Simulation summary

BEEF-vdW on rev-vdW-DF2 geometries run on adsorbate-free Ir(111) surface, ordered monolayer of the thiol C6HF5S (R-SH → RS* + ½ H2, R = pentafluorophenyl), packing density 3.14 molecules/nm², 2 per supercell (remark: this kind of calculation missed its lab check; such changes were mostly too negative; a ring has leant over, and binds through its carbons) finished: change in work function on coating = -0.19 eV